formula  space group  case  theory  remark  result
diffusion of the pair of substitutional S and a vacancy on Al sites along the coincidence interface of Al3Sc(111) with N-terminated TiN(111)  -  domain-matched at 1:4 surface unit cells, 0° twist, TiN carrying strains of -3.4% and -3.4%  DFT (PBEsol)  the same calculation in r2SCAN missed its lab check; an idealized interface  migration energy barrier in the [10-1] direction 1.40 eV; migration energy barrier in the [-12-1] direction 1.40 eV; migration barrier along the easiest direction, referenced to bulk 0.05 eV; migration barrier in the easiest direction minus the bulk's, plus the segregation energy -0.49 eV
zinc-blende InP  F-43m  Be on In's site next to a vacancy of P, charge 0, Cs symmetry, local vibrational mode: the highest of 9  r2SCAN meta-GGA  -  harmonic vibrational wavenumber 558 1/cm; harmonic vibrational frequency (64-site supercell, single k-point) 563 1/cm
α-cristobalite SiO2 (101) with a trimethylsiloxy grafting density of 2.4 nm⁻² and a surface OH density of 2.4 nm⁻²  -  C atom (in a molecule with no bond to the surface; bonded to H, C and N; 0.5 Å above the adsorbate-free surface's top heavy atom) of intact adsorbed imidazole, coverage = 0.61/nm2  HSE06 ΔSCF on r²SCAN+rVV10 geometries  not checked against measurements; one of several forms of this termination  core-level C 1s binding-energy shift (relative to C bonded to H, C and N in gaseous imidazole, 1.37 and 1.37 Å from its heavy neighbours) -0.54 eV
elementary step CH3NH2* + * → CH2NH2* + H* on Mo5Si3(110) with Si termination  -  -  harmonic transition-state theory on rev-vdW-DF2  this method missed its lab check on barriers  log10 k_fwd (s⁻¹) at 200 °C 3.7; log10 k_fwd (s⁻¹) at 300 °C 5.2; log10 k_fwd (s⁻¹) at 400 °C 6.2; log10(k_rev/s⁻¹) at 300 °C, per site at unit coverages 3.0; reactive sticking coefficient at 300 °C (log10) -2.7